{"formula": "ordered In₀.₇₅Al₀.₂₅P", "sg": "P4̄3m", "xc": "DFT (r2SCAN)", "ρ [g cm⁻³]": 4.23, "energy above the lowest-energy combination of other phases [meV/atom]": 9, "cohesive energy [eV atom⁻¹]": 3.50}
{"formula": "D019 Ti₃In", "xc": "DFT (r2SCAN)", "ρ [g cm⁻³]": 5.97, "energy above the lowest-energy combination of other phases [meV/atom]": 20, "cohesive energy [eV atom⁻¹]": 4.29}
{"formula": "Sc₃GaO₆", "sg": "Ia3̄", "xc": "r2SCAN+rVV10", "ρ [g cm⁻³]": 4.41, "energy above the lowest-energy combination of other phases [meV/atom]": 46, "cohesive energy [eV atom⁻¹]": 6.71}
{"formula": "Cu2CdSiSe4", "sg": "I-42m", "case": "no spin", "xc": "DFT (r2SCAN)", "ρ [g cm⁻³]": 5.41, "cohesive energy [eV atom⁻¹]": 3.43}
{"formula": "Cu₆TaNbTe₈", "sg": "P4̄m2", "xc": "DFT (r2SCAN)", "ρ [g cm⁻³]": 6.57, "energy above the lowest-energy combination of other phases [meV/atom]": 0, "cohesive energy [eV atom⁻¹]": 3.84}
{"formula": "K2Cu2SnTe4", "sg": "Fmm2", "xc": "r2SCAN+rVV10", "ρ [g cm⁻³]": 5.33, "energy above the lowest-energy combination of other phases [meV/atom]": 21, "cohesive energy [eV atom⁻¹]": 3.18}
{"formula": "CuSi2", "sg": "Fm-3m", "xc": "DFT (r2SCAN)", "ρ [g cm⁻³]": 4.50, "cohesive energy [eV atom⁻¹]": 4.16, "DOS(EF) [per eV per atom]": 0.313}
{"formula": "CrMnB3", "sg": "Cmcm", "xc": "DFT (r2SCAN)", "ρ [g cm⁻³]": 5.75, "energy above the lowest-energy combination of other phases [meV/atom]": 79, "cohesive energy [eV atom⁻¹]": 5.38, "DOS(EF) [per eV per atom]": 0.45}
{"formula": "monoclinic AlNbO4", "sg": "C2/m", "xc": "DFT (r2SCAN)", "ρ [g cm⁻³]": 4.33, "energy above the lowest-energy combination of other phases [meV/atom]": -27, "cohesive energy [eV atom⁻¹]": 6.66}
{"formula": "Cu₂GeSeS₂", "sg": "Imm2", "xc": "DFT (r2SCAN)", "ρ [g cm⁻³]": 4.91, "energy above the lowest-energy combination of other phases [meV/atom]": 2, "cohesive energy [eV atom⁻¹]": 3.73}
{"formula": "anti-bixbyite Be₃N₂", "xc": "r2SCAN+rVV10", "ρ [g cm⁻³]": 2.75, "energy above the lowest-energy combination of other phases [meV/atom]": -1242, "cohesive energy [eV atom⁻¹]": 5.51, "observed": "density 2.71 g/cm³ (cubic)"}
{"formula": "NpNbO4", "sg": "C2/c", "xc": "DFT (r2SCAN)", "ρ [g cm⁻³]": 8.19, "energy above the lowest-energy combination of other phases [meV/atom]": -34, "cohesive energy [eV atom⁻¹]": 6.97}
{"formula": "V₃Cr₃Ge₂", "sg": "R32", "case": "non-spin-polarized", "xc": "DFT (r2SCAN)", "ρ [g cm⁻³]": 7.59, "cohesive energy [eV atom⁻¹]": 4.24, "DOS(EF) [per eV per atom]": 0.467}
{"formula": "LaNi₂In", "sg": "Pmma", "xc": "DFT (r2SCAN)", "ρ [g cm⁻³]": 7.97, "energy above the lowest-energy combination of other phases [meV/atom]": 4, "cohesive energy [eV atom⁻¹]": 4.33, "DOS(EF) [per eV per atom]": 0.51}
{"formula": "Lu₃Os₂Ga₉", "sg": "Immm", "xc": "DFT (r2SCAN)", "ρ [g cm⁻³]": 10.66, "energy above the lowest-energy combination of other phases [meV/atom]": 36, "cohesive energy [eV atom⁻¹]": 4.41, "DOS(EF) [per eV per atom]": 0.26}
{"formula": "Zr₄GaC₃", "sg": "P6₃/mmc", "xc": "DFT (r2SCAN)", "ρ [g cm⁻³]": 6.48, "energy above the lowest-energy combination of other phases [meV/atom]": -3, "cohesive energy [eV atom⁻¹]": 7.00, "DOS(EF) [per eV per atom]": 0.18}
{"formula": "ordered Ga₀.₅Al₀.₅P", "sg": "P4̄m2", "xc": "DFT (r2SCAN)", "ρ [g cm⁻³]": 3.23, "energy above the lowest-energy combination of other phases [meV/atom]": 4, "cohesive energy [eV atom⁻¹]": 3.93}
{"formula": "ordered Hg₀.₅Zn₀.₅Te", "sg": "P4̄m2", "xc": "r2SCAN+rVV10", "ρ [g cm⁻³]": 6.93, "energy above the lowest-energy combination of other phases [meV/atom]": 11, "cohesive energy [eV atom⁻¹]": 2.19}
{"formula": "Al₂MoO₆", "sg": "P4₂/mnm", "xc": "DFT (r2SCAN)", "ρ [g cm⁻³]": 4.74, "energy above the lowest-energy combination of other phases [meV/atom]": 58, "cohesive energy [eV atom⁻¹]": 6.03}
{"formula": "Cu₂ZnSiTe₂S₂", "sg": "C2", "xc": "DFT (r2SCAN)", "ρ [g cm⁻³]": 5.08, "energy above the lowest-energy combination of other phases [meV/atom]": 77, "cohesive energy [eV atom⁻¹]": 3.43}
{"formula": "Ba₃Sr₄O₇", "sg": "Immm", "xc": "DFT (r2SCAN)", "ρ [g cm⁻³]": 5.46, "energy above the lowest-energy combination of other phases [meV/atom]": 36, "cohesive energy [eV atom⁻¹]": 5.21}
{"formula": "beta-HfNBr", "sg": "R-3m", "xc": "r2SCAN+rVV10", "ρ [g cm⁻³]": 8.23, "energy above the lowest-energy combination of other phases [meV/atom]": -157, "cohesive energy [eV atom⁻¹]": 6.27}
{"formula": "MnNi₃Ge₂", "sg": "P2₁/m", "xc": "DFT (r2SCAN)", "ρ [g cm⁻³]": 8.29, "energy above the lowest-energy combination of other phases [meV/atom]": 28, "cohesive energy [eV atom⁻¹]": 4.43, "DOS(EF) [per eV per atom]": 0.51}
{"formula": "orthorhombic Y2Mo3O12", "sg": "Pbcn", "xc": "DFT (r2SCAN)", "ρ [g cm⁻³]": 3.08, "energy above the lowest-energy combination of other phases [meV/atom]": 8, "cohesive energy [eV atom⁻¹]": 6.20, "observed": "Y2Mo3O12 (tetragonal, P-421m): density 4.79 g/cm³"}